Simulation summary

Cu5 Sc4 Sr1 (#123)
functional: r2SCAN meta-GGA
states at the Fermi level per eV per atom of its element (Sr 4d): 0.77
states at the Fermi level per eV per atom of its element (Sc 3d): 0.84
states at the Fermi level per eV per atom of its element (Cu 3d): 0.096

Ca1 Fe2 Ge3 (#63)
functional: r2SCAN meta-GGA
states at the Fermi level per eV per atom of its element (Ca 3d): 0.086
states at the Fermi level per eV per atom of its element (Fe 3d): 0.29
states at the Fermi level per eV per atom of its element (Ge 4s): 0.016
states at the Fermi level per eV per atom of its element (Ge 4p): 0.079

Pd2CuAl (I4/mmm)
functional: r2SCAN meta-GGA
states at the Fermi level per eV per atom of its element (Pd 4d): 0.13
states at the Fermi level per eV per atom of its element (Cu 3d): 0.099
states at the Fermi level per eV per atom of its element (Al 3p): 0.32

Ga6 Mg22 Sr1 (#225)
functional: r2SCAN meta-GGA
states at the Fermi level per eV per atom of its element (Sr 4d): 0.87
states at the Fermi level per eV per atom of its element (Ga 4s): 0.037
states at the Fermi level per eV per atom of its element (Ga 4p): 0.41

Br8 Cu1 K1 Mn2 (#147)
functional: r2SCAN+U+rVV10
states at the Fermi level per eV per atom of its element (Cu 3d): 0.28
states at the Fermi level per eV per atom of its element (Mn 3d): 0.049
states at the Fermi level per eV per atom of its element (Br 4p): 0.17

Mg3Ni4In2 (P-3m1)
functional: r2SCAN meta-GGA
states at the Fermi level per eV per atom of its element (Ni 3d): 0.71
states at the Fermi level per eV per atom of its element (In 5s): 0.075
states at the Fermi level per eV per atom of its element (In 5p): 0.50

Ca4P (Pm-3m)
functional: r2SCAN+rVV10
states at the Fermi level per eV per atom of its element (Ca 3d): 0.41
states at the Fermi level per eV per atom of its element (P 3p): 0.13

TaCuSn2 (P4/nmm)
functional: r2SCAN meta-GGA
states at the Fermi level per eV per atom of its element (Ta 5d): 0.84
states at the Fermi level per eV per atom of its element (Cu 3d): 0.052
states at the Fermi level per eV per atom of its element (Sn 5s): 0.020
states at the Fermi level per eV per atom of its element (Sn 5p): 0.084

Ca1 Ga3 Pd1 (#63)
functional: r2SCAN meta-GGA
states at the Fermi level per eV per atom of its element (Ca 3d): 0.23
states at the Fermi level per eV per atom of its element (Pd 4d): 0.15
states at the Fermi level per eV per atom of its element (Ga 4s): 0.032
states at the Fermi level per eV per atom of its element (Ga 4p): 0.22

Sc2Pt9Bi (P4/mmm)
functional: r2SCAN meta-GGA
states at the Fermi level per eV per atom of its element (Sc 3d): 0.17
states at the Fermi level per eV per atom of its element (Pt 5d): 0.56
states at the Fermi level per eV per atom of its element (Bi 6s): 0.008
states at the Fermi level per eV per atom of its element (Bi 6p): 0.18

Au2 Ga3 Mg4 (#2)
functional: r2SCAN meta-GGA
states at the Fermi level per eV per atom of its element (Au 5d): 0.064
states at the Fermi level per eV per atom of its element (Ga 4s): 0.078
states at the Fermi level per eV per atom of its element (Ga 4p): 0.43

Cu5 Pd5 Pt2 (#12)
functional: r2SCAN meta-GGA
states at the Fermi level per eV per atom of its element (Pd 4d): 0.75
states at the Fermi level per eV per atom of its element (Pt 5d): 1.29
states at the Fermi level per eV per atom of its element (Cu 3d): 0.27

Ba2 In5 Zn3 (#115)
functional: r2SCAN meta-GGA
states at the Fermi level per eV per atom of its element (Ba 5d): 0.57
states at the Fermi level per eV per atom of its element (Zn 3d): 0.008
states at the Fermi level per eV per atom of its element (In 5s): 0.048
states at the Fermi level per eV per atom of its element (In 5p): 0.32

Co1 La2 Ni3 (#166)
functional: r2SCAN meta-GGA
states at the Fermi level per eV per atom of its element (La 5d): 0.46
states at the Fermi level per eV per atom of its element (La 4f): 0.078
states at the Fermi level per eV per atom of its element (Ni 3d): 0.44
states at the Fermi level per eV per atom of its element (Co 3d): 0.81

Au1 Ni1 Pd1 Sc1 (#119)
functional: r2SCAN meta-GGA
states at the Fermi level per eV per atom of its element (Sc 3d): 0.44
states at the Fermi level per eV per atom of its element (Ni 3d): 0.38
states at the Fermi level per eV per atom of its element (Pd 4d): 0.11
states at the Fermi level per eV per atom of its element (Au 5d): 0.050

La3Pt2Ga4 (C2/m)
functional: r2SCAN meta-GGA
states at the Fermi level per eV per atom of its element (La 5d): 0.43
states at the Fermi level per eV per atom of its element (La 4f): 0.066
states at the Fermi level per eV per atom of its element (Pt 5d): 0.14
states at the Fermi level per eV per atom of its element (Ga 4s): 0.020
states at the Fermi level per eV per atom of its element (Ga 4p): 0.28

Cu2 Sn1 Y2 (#127)
functional: r2SCAN meta-GGA
states at the Fermi level per eV per atom of its element (Y 4d): 0.77
states at the Fermi level per eV per atom of its element (Cu 3d): 0.065
states at the Fermi level per eV per atom of its element (Sn 5s): 0.017
states at the Fermi level per eV per atom of its element (Sn 5p): 0.32

CaCu2P4 (Fddd)
functional: r2SCAN meta-GGA
states at the Fermi level per eV per atom of its element (Ca 3d): 0.089
states at the Fermi level per eV per atom of its element (Cu 3d): 0.060
states at the Fermi level per eV per atom of its element (P 3p): 0.14

Au1 Mg1 Y4 Zn2 (#166)
functional: r2SCAN meta-GGA
states at the Fermi level per eV per atom of its element (Y 4d): 0.95
states at the Fermi level per eV per atom of its element (Au 5d): 0.095
states at the Fermi level per eV per atom of its element (Zn 3d): 0.011

Fr1 P1 Pt1 (#14)
functional: r2SCAN+rVV10
states at the Fermi level per eV per atom of its element (Pt 5d): 0.16
states at the Fermi level per eV per atom of its element (P 3p): 0.30

Al2 Eu1 Ga2 (#139)
functional: r2SCAN meta-GGA
states at the Fermi level per eV per atom of its element (Eu 5d): 0.29
states at the Fermi level per eV per atom of its element (Eu 4f): 0.26
states at the Fermi level per eV per atom of its element (Ga 4s): 0.074
states at the Fermi level per eV per atom of its element (Ga 4p): 0.17
states at the Fermi level per eV per atom of its element (Al 3p): 0.12

Al1 Cr1 (#129)
functional: r2SCAN meta-GGA
states at the Fermi level per eV per atom of its element (Cr 3d): 0.54
states at the Fermi level per eV per atom of its element (Al 3p): 0.11

Rh6SiB3 (P21/m)
functional: r2SCAN meta-GGA
states at the Fermi level per eV per atom of its element (Rh 4d): 0.82
states at the Fermi level per eV per atom of its element (Si 3p): 0.16
states at the Fermi level per eV per atom of its element (B 2p): 0.095

Hf6CoSn2 (P-62m)
functional: r2SCAN meta-GGA
states at the Fermi level per eV per atom of its element (Hf 5d): 0.73
states at the Fermi level per eV per atom of its element (Co 3d): 0.63
states at the Fermi level per eV per atom of its element (Sn 5s): 0.010
states at the Fermi level per eV per atom of its element (Sn 5p): 0.15